## gas-phase oxidative addition Ru(chd)(CO)2 + CH4 → RuH(CH3)(chd)(CO)2, chd: 1,3-cyclohexadiene
ωB97M-V//ωB97X-D3(BJ) results
remark: this method missed its lab check on transition metals' reaction enthalpies; a species has a lower, rearranged form
enthalpy change from reactants to products at 298 K: 39.4 kJ mol⁻¹
ΔrG(100 °C, 1 bar): 92.8 kJ mol⁻¹
ΔrG(200 °C, 1 bar): 107.1 kJ mol⁻¹
ΔrG(300 °C, 1 bar): 121.2 kJ mol⁻¹
ΔrG(400 °C, 1 bar): 135.0 kJ mol⁻¹

## the gas-phase reaction Al(CH3CH(CH3)O)(CH3)2 + Si(OH)(CH3)(OSiH3)2 → Al(OSi(CH3)(OSiH3)2)(CH3CH(CH3)O)(CH3) + CH4, second reactant: a molecular model of a silanol beside a methyl; surface modeled: a low-k organosilicate
ωB97M-V//ωB97X-D3(BJ) results
remark: not checked against measurements; the new group bends back onto the metal, which a surface may not allow
enthalpy change from reactants to products at 298 K: -181.9 kJ mol⁻¹
ΔrG(100 °C, 1 bar): -139.4 kJ mol⁻¹
ΔrG(200 °C, 1 bar): -128.7 kJ mol⁻¹
ΔrG(300 °C, 1 bar): -118.0 kJ mol⁻¹
ΔrG(400 °C, 1 bar): -107.3 kJ mol⁻¹

## gas-phase reaction MoCl6 + NH3 → MoCl5(NH2) + HCl
ωB97M(2)//PBE0-D3(BJ) results
remark: not checked against measurements
reaction enthalpy change, ΔH_rxn (298 K): -13.0 kJ mol⁻¹

## gas-phase formation of Nb(CH3O)4(SiH3) and CH3OH from Nb(CH3O)5 and SiH4 by silylation
PBE0-D3(BJ)//ωB97X-D3(BJ) results
remark: not checked against measurements
enthalpy change from reactants to products at 298 K: 100.9 kJ mol⁻¹

## the gas-phase reaction Zr(MeCp)Et3 → Zr(MeCp)HEt2 + C2H4
ωB97M(2)//PBE0-D3(BJ) results
remark: not checked against measurements
reaction enthalpy change, ΔH_rxn (298 K): 100.2 kJ mol⁻¹

## protolytic elimination of HBr from NbBr5 + N2H4 to form Nb(NH2NH)Br4 in the gas phase
r2SCAN-D4//ωB97X-D3(BJ) results
remark: the same calculation in ωB97M-V missed its lab check on transition metals' reaction enthalpies
enthalpy change from reactants to products at 298 K: -36.3 kJ mol⁻¹

## protolytic cleavage of a ligand from NbF5 by CH3CH(CH3)OH yielding Nb(CH3CH(CH3)O)F4 and HF in the gas phase
ωB97M-V//ωB97X-D3(BJ) results
remark: this method missed its lab check on transition metals' reaction enthalpies
enthalpy change from reactants to products at 298 K: -3.0 kJ mol⁻¹
ΔrG(100 °C, 1 bar): 6.6 kJ mol⁻¹
ΔrG(200 °C, 1 bar): 10.1 kJ mol⁻¹
ΔrG(300 °C, 1 bar): 13.5 kJ mol⁻¹
ΔrG(400 °C, 1 bar): 17.0 kJ mol⁻¹

## gas-phase reaction Al(EtCp)(CH3)2 → Al(cyclo[C(CH2CH2)CHCHCHCH])(CH3) + CH4
r2SCAN-D4//PBE0-D3(BJ) results
remark: not checked against measurements
molar enthalpy of reaction at 298 K: 61.4 kJ mol⁻¹

## gas-phase oxidative addition Ir(EtCp) + H2O → IrH(EtCp)(OH)
CCSD(T)//ωB97X-D3(BJ) results
remark: the same calculation in ωB97M-V missed its lab check on transition metals' reaction enthalpies; strong spin-orbit coupling is left out
enthalpy change from reactants to products at 298 K: -288.3 kJ mol⁻¹

## gas-phase reaction Si(CH3)3(OCH3) + SiH3OH → Si(CH3)3(OSiH3) + CH3OH, second reactant: a molecular model of a lone silanol, in its smallest model; surface modeled: silica
ωB97M-V//ωB97X-D3(BJ) results
remark: not checked against measurements
enthalpy change from reactants to products at 298 K: -17.7 kJ mol⁻¹
ΔrG(100 °C, 1 bar): -19.1 kJ mol⁻¹
ΔrG(200 °C, 1 bar): -19.0 kJ mol⁻¹
ΔrG(300 °C, 1 bar): -18.7 kJ mol⁻¹
ΔrG(400 °C, 1 bar): -18.3 kJ mol⁻¹

## gas-phase reaction Al(N(CH3)2)2Cl → Al(N(CH3)2)2 + Cl
RPBE//PBE0-D3(BJ) results
remark: not checked against measurements
molar enthalpy of reaction at 298 K: 461.5 kJ mol⁻¹

## gas-phase reaction CH3CH2I → C2H5 + I
ωB97M(2)//PBE0-D3(BJ) results
molar enthalpy of reaction at 298 K: 234.1 kJ mol⁻¹

## gas-phase reaction HfCpCl3 + SiH(OSiH3)3 → Hf(Si(OSiH3)3)Cl3 + CpH, second reactant: a molecular model of a hydride; surface modeled: silica
r2SCAN-D4//ωB97X-D3(BJ) results
remark: not checked against measurements; the new group bends back onto the metal, which a surface may not allow
enthalpy change from reactants to products at 298 K: 233.2 kJ mol⁻¹

## gas-phase ligand-exchange reaction Zn(CH3)2 + Si2H6 → ZnH(CH3) + CH3SiH2SiH3
PBE0-D3(BJ)//ωB97X-D3(BJ) results
remark: not checked against measurements
enthalpy change from reactants to products at 298 K: -12.6 kJ mol⁻¹

## gas-phase ligand exchange Ru(C2H5)Cp(CO)2 + AlI3 → RuCpI(CO)2 + Al(C2H5)I2
ωB97M-V//ωB97X-D3(BJ) results
remark: not checked against measurements
enthalpy change from reactants to products at 298 K: -12.6 kJ mol⁻¹
ΔrG(100 °C, 1 bar): -20.1 kJ mol⁻¹
ΔrG(200 °C, 1 bar): -21.7 kJ mol⁻¹
ΔrG(300 °C, 1 bar): -23.3 kJ mol⁻¹
ΔrG(400 °C, 1 bar): -24.8 kJ mol⁻¹

## gas-phase reaction SiMe3(NC4H8) + H2O → SiMe3(OH) + pyrrolidine, NC4H8: pyrrolidino
PBE0-D3(BJ) results
remark: not checked against measurements
reaction enthalpy change, ΔH_rxn (298 K): -34.9 kJ mol⁻¹
reaction entropy change at 298 K, 1 bar: 27 J/(mol K)

## gas-phase reaction SiCl3CH3 → SiCl2CH3 + Cl
ωB97M-V//PBE0-D3(BJ) results
remark: not checked against measurements
molar enthalpy of reaction at 298 K: 475.6 kJ mol⁻¹

## gas-phase oxidative addition Rh(C2H4)Cp + CH3CH2I → Rh(C2H4)(C2H5)CpI
r2SCAN-D4//ωB97X-D3(BJ) results
remark: the same calculation in ωB97M-V missed its lab check on transition metals' reaction enthalpies
enthalpy change from reactants to products at 298 K: -164.8 kJ mol⁻¹

## gas-phase reaction SiBr3I → SiBr3 + I
r2SCAN+rVV10//PBE0-D3(BJ) results
molar enthalpy of reaction at 298 K: 272.0 kJ mol⁻¹

## gas-phase protolysis WH2Cp2 + CH3OH → WH2(CH3O)Cp + CpH
PW6B95-D3(BJ)//ωB97X-D3(BJ) results
remark: the same calculation in ωB97M-V missed its lab check on transition metals' reaction enthalpies
enthalpy change from reactants to products at 298 K: 133.5 kJ mol⁻¹

## the gas-phase reaction CH3CH(CH3)NC(CH3)NC(CH3)CH3 → CH3C(CH3)NC(CH3)NH + CH3CHCH2
rev-vdW-DF2//PBE0-D3(BJ) results
remark: not checked against measurements
molar enthalpy of reaction at 298 K: 81.2 kJ mol⁻¹

## gas-phase reaction Pt(MeCp)(CH3)3 → Pt(MeCp)(CH3) + C2H6
ωB97M(2)//PBE0-D3(BJ) results
remark: not checked against measurements; a ground state's spin is unsure
molar enthalpy of reaction at 298 K: 108.2 kJ mol⁻¹

## gas-phase protolysis Ru(CH3)Cp(CO)2 + HI → RuCpI(CO)2 + CH4
ωB97M-V//ωB97X-D3(BJ) results
remark: this method missed its lab check on transition metals' reaction enthalpies
enthalpy change from reactants to products at 298 K: -150.4 kJ mol⁻¹
ΔrG(100 °C, 1 bar): -147.6 kJ mol⁻¹
ΔrG(200 °C, 1 bar): -146.2 kJ mol⁻¹
ΔrG(300 °C, 1 bar): -144.6 kJ mol⁻¹
ΔrG(400 °C, 1 bar): -142.8 kJ mol⁻¹

## gas-phase protolysis Si(CH3)3(N(CH3)2) + HCOOH → Si(CH3)2(N(CH3)2)(OCHO) + CH4
r2SCAN-D4//ωB97X-D3(BJ) results
enthalpy change from reactants to products at 298 K: -122.0 kJ mol⁻¹